[MGGAC] moganite (SiO2) (C2/c, No. 15): calculated electronic band gap = 7.11 eV; vs measured: SiO2 (phase not stated): band gap = 9.0 eV (indirect)